DFT-r2SCAN gives perovskite rubidium trifluoromanganate (space group Pm-3m, #221) (+1.6% (001) biaxial strain) a crystallographic density Dx of 4.256 g/cm^3, a mean nearest-neighbor separation of 2.294 Å, a minimum first-shell coordination distance d_min of Rb of 2.996 Å, a first-shell Rb bond distance (max.) of 3.036 Å and a strain component in the direction normal to (001) of -1.094 %. Measurements on unstrained RbMnF3 (Pm-3m) find a density of 4.3 g/cm³ (298 K, X-ray density).
rev-vdW-DF2 predicts that Ge2InSbTe5 (space group P-3m1) (P-3m1 order with 0% unlike pairs) has a crystallographic density Dx of 6.308 g/cm^3, a mean nearest-neighbor separation of 2.930 Å, a unit-cell parameter a of 4.234 Å and a c of 34.59 Å. Measurements on Ge2InSbTe5 (trigonal, P-3m1) find a density of 6.4356 g/cm³ (X-ray density from lattice parameters).